ordered Si₀.₇₅Ge₀.₂₅S₂ (#121); r2SCAN+D3(BJ); modulus of rigidity (Hill average): 21.95 GPa; Young's modulus (Voigt–Reuss–Hill average): 54.82 GPa; alloy formation enthalpy from the P42/nmc parent compounds GeS₂ and SiS₂: -0.461 meV per atom
LaPt3Al2 (P6/mmm), neutral La vacancy, 36-atom cell, from the pure elements; r2SCAN; E_f: 2.79 eV
CuCd₂GaTe₄ (#121); PBEsol+D3; calculated energy band gap: 0.41 eV
(100) Sc₄Ru₃Co surface (#139), thickness t = 4.4 Å; HSE06; DOS near EF (about ±0.2 eV): 0.449 states/eV per atom; spin polarization near EF: -13.45 %; highest spin magnetic moment among all atomic sites: 1.906 μ_B
(112̄0) InGa₃PAs₃ surface (#160), thickness t = 6.1 Å; SOGGA (remark: doubtful: it includes the strain energy of another functional's geometry); surface formation energy: 0.70 J/m^2
BaMgAu₂Zn₂ (#12); r2SCAN; unit-cell parameter a: 7.838 Å; b: 4.525 Å; cell parameter along the c axis: 7.611 Å
(100) ZrNbGa surface (#139), thickness t = 7.6 Å; HSE12s; calculated energy band gap: 0.00 eV
(112̄0) silver indium selenide surface (#166), thickness t = 3.9 Å; HSE06; EA: 3.28 eV